At the r²SCAN level, Ba2PdIrO6 [C2/m, no. 12] shows an electric field gradient Vzz at Ba of 10.4 ×10²¹ V/m², a η of the EFG at Ba of 0.04, a magnitude of e²qQ/h at the Ba site of 59.3 MHz and a highest ν_NQR(Ba) of 29.7 MHz.

At the r2SCAN+rVV10 level, GaAl2Te3 [C2/m, no. 12] shows a C44 of 11.5 GPa, a C55 of 11.1 GPa, a C66 of 16.3 GPa, a C15 of 5.5 GPa, a C25 of 5.4 GPa and a C35 of 9.1 GPa.